Simulation summary

r2SCAN on HSE06 geometries run on ferroelectric orthorhombic HfO2, vacancy–Ti complex (Va_O–Ti_Hf), charge -1, spin 1/2, on the O site with 4 Hf at a mean 2.18 Å, about C1 symmetry, nucleus: O with 1 Ti at 1.99 Å and 2 Hf at 2.06 to 2.10 Å, 1.99 Å from the atom with the most spin (remark: the electron may be partly the host's own; in a test radical the isotropic part was over 25% off the all-electron value) finished: isotropic hyperfine parameter a for ¹⁷O = 4.86 MHz, anisotropic ¹⁷O hyperfine coupling constant b (A∥ = a + 2b) = -1.24 MHz